First-principles data

Calculations on the reaction MoOCl2* → MoOCl* + Cl* on Si-terminated hexagonal MoSi2(10-11) with rev-vdW-DF2 (remark: this method missed its lab check) yield an intrinsic activation energy of the surface step, from the adsorbed reactant of 0.91 eV. With r2SCAN+rVV10//rev-vdW-DF2, we obtain for the reaction Ru(tmm)(CO)2* → Ru(tmm)(CO)* + CO* on Ru/Si-terminated CsCl-type RuSi(110) (tmm: trimethylenemethane) (remark: the same calculation in rev-vdW-DF2 missed its lab check) an intrinsic activation energy of the surface step, from the adsorbed reactant of 0.40 eV. With rev-vdW-DF2, we obtain for the surface reaction SiCH₂CHCH₂_ads → CH₂CHCH₂_ads + Si_ads on NiSi(111) terminated by both Ni and Si atoms (remark: this method missed its lab check; a pose that displaces a surface atom is lower) an intrinsic activation energy of the surface step, from the adsorbed reactant of 0.23 eV. Calculations on BHOC(CF<sub>3</sub>)(CHC(CF<sub>3</sub>)(O))(ads) → BOC(CF<sub>3</sub>)(CHC(CF<sub>3</sub>)(O))(ads) + H(ads) on Ru(0001) with r2SCAN+rVV10//rev-vdW-DF2 (remark: the same calculation in rev-vdW-DF2 missed its lab check) yield an intrinsic activation energy of the surface step, from the adsorbed reactant of 0.13 eV. With RPBE//rev-vdW-DF2, we obtain for *MoCl<sub>5</sub> → *MoCl<sub>4</sub> + *Cl on Mo(110) predosed with chlorine to 5.3 atoms nm⁻² (1.12 nm² surface supercell) (remark: the layer rearranges into a higher form than its reference, and a lower one may exist; it may split as it lands; the barrier may be too low, as DFT didn't follow the whole path) an intrinsic activation energy of the surface step, from the adsorbed reactant of 0.36 eV and an E<sub>a</sub>,rev (from separately adsorbed products) of 1.30 eV. Calculations on the reaction AlH2(acac)* → AlH(acac)* + H* on Cu(111) (acac: acetylacetonate) with RPBE//rev-vdW-DF2 (remark: the saddle is mainly another motion than the bond's breaking; further bonds break past the saddle) yield an intrinsic activation energy of the surface step, from the adsorbed reactant of 0.07 eV and an apparent activation barrier, referenced to the gas-phase reactant of -0.18 eV. With r2SCAN+rVV10//rev-vdW-DF2, we obtain for breakdown of N<sub>2</sub> already adsorbed on mixed aluminum/iridium-terminated IrAl(110) into 2 adsorbed nitrogen atoms (remark: the same calculation in rev-vdW-DF2 missed its lab check; a much lower path may exist) an intrinsic activation energy of the surface step, from the adsorbed reactant of 3.07 eV and an apparent activation barrier, referenced to the gas-phase reactant of 2.36 eV. Calculations on SiBr<sub>2</sub>CH<sub>3</sub>* → CH<sub>3</sub>* + SiBr<sub>2</sub>* on TiSi<sub>2</sub>(021) (C49, Si-term., a < c < b) with RPBE//rev-vdW-DF2 (remark: a lower path, on which other bonds change too, may exist) yield an intrinsic activation energy of the surface step, from the adsorbed reactant of 1.74 eV.